NiAs-type TiSb by r2SCAN+rVV10 -> K0 98 GPa
CClF3 in Cmc21, (100) surface by r2SCAN+rVV10 -> surface energy 0.1 J m⁻²
LuPdAl in P-62m, No. 189 by Eliashberg theory (on r2SCAN's linear response, with PBEsol's spin-orbit correction) -> λ × mean-squared phonon energy from r2SCAN (SOC correction included, if any) 123 meV², logarithmic moment ω_log of the Eliashberg spectral function at the r2SCAN level, after any spin-orbit correction 11.2 meV
ordered Ge0.25Si0.75 in I-42d, No. 122 by DFT (r2SCAN) -> net spin moment 0.0 μ_B/atom
In4Sb2Se9 in P-3c1, No. 165 by strained cells' stresses (r2SCAN) -> longitudinal modulus used as AMSET input 88 GPa
Zn3Se2S in Cc by DFT (r2SCAN) -> BTE-calculated LTC along the a axis at 300 K using r2SCAN 15.27 W/m-K, r2SCAN lattice thermal conductivity κL in the b direction at 300 K from the phonon Boltzmann equation 13.71 W/m-K, lattice thermal conductivity κL in the c direction at 300 K from the phonon BTE with the r2SCAN functional 15.00 W/m-K, r2SCAN BTE mean free path Λ50 at 50% thermal conductivity accumulation at 300 K 211.3 nm, direction-averaged phonon thermal conductivity of the isotopically pure crystal at 300 K from the Boltzmann transport equation with r2SCAN 15.08 W/m-K, four-phonon scattering fraction for heat-carrying modes at 300 K from the Boltzmann transport equation with r2SCAN 14.0 %
K2PdO2 in Immm, No. 71 by DFT (r2SCAN) -> formation enthalpy -1.2 eV per atom
Ba2CaGe2N2 in P21/m, No. 11 by DFT (r2SCAN) -> ρ(300 K) 52 μΩ-cm